First-principles data

TASK gives the O interstitial at the SiO2/Si0.5Ge0.5(001) interface (Si0.5Ge0.5 strained to Si) (0.4 Å into the Si0.5Ge0.5 from interface 1, bonded to 1 Ge + 1 Si at charge 0) (remark: one site in one model; shallow levels aren't counted; includes a wider rearrangement of the stack) a stable charge state across the Si0.5Ge0.5 band gap of 0.00 e.